Task: estimate the PBEsol result for Al2NP (P3m1, #156) (-1.2% (0001) biaxial strain).
Answer: min. optical phonon freq. at Γ (imag. as negative) 144.2 cm^-1

Task: estimate the PET-OMat-S (machine-learned potential) result for ordered Ge1.5Si1.5N4 (R-3m, #166).
Answer: min. optical phonon freq. at Γ (imag. as negative) 144.5 cm^-1

Q: What does PBE give for ordered MgS0.4Se0.6 (I-4m2, #119)?
A: The min. optical phonon freq. at Γ (imag. as negative) is 56.69 cm^-1.

Task: estimate the LDA result for InGaAlP3 (P3m1, #156).
Answer: min. optical phonon freq. at Γ (imag. as negative) 59.97 cm^-1

Task: estimate the PBE result for AuCu3-type YIn3 (Pm-3m).
Answer: min. optical phonon freq. at Γ (imag. as negative) 88.54 cm^-1

Q: What does CHGNet 0.3.0 (machine-learned potential) give for orthorhombic dimolybdenum carbide (pressurized to 2.5 GPa)?
A: The min. optical phonon freq. at Γ (imag. as negative) is 72.56 cm^-1.

Q: What does SevenNet-0 (machine-learned potential) give for La4O4SSe (P2/m, #10)?
A: The min. optical phonon freq. at Γ (imag. as negative) is 82.73 cm^-1.

Q: What does LDA give for elpasolite CLYC (pressurized to 6 GPa)?
A: The min. optical phonon freq. at Γ (imag. as negative) is 61.58 cm^-1 and the mean electronic dielectric constant ε_∞ is 3.595.

Q: What does r2SCAN give for KMgSb (P4/nmm, #129) (lattice parameters set to KMgBi values)?
A: The min. optical phonon freq. at Γ (imag. as negative) is 77.66 cm^-1.

Task: estimate the MACE-MPA-0 (machine-learned potential) result for ordered CuIn0.5Ga0.5O2 (P-3m1, #164) ((0001) in-plane biaxial strain of +2.4%, no out-of-plane cell relaxation).
Answer: min. optical phonon freq. at Γ (imag. as negative) 40.28 cm^-1

Q: What does PET-OMat-S+D3(BJ) (machine-learned potential) give for ordered InTe0.25Se0.25S0.5 (P3m1, #156)?
A: The min. optical phonon freq. at Γ (imag. as negative) is 13.49 cm^-1.

Task: estimate the r2SCAN result for Li3Ag (Fm-3m, #225) (+2.4% (001) biaxial strain).
Answer: min. optical phonon freq. at Γ (imag. as negative) 162.0 cm^-1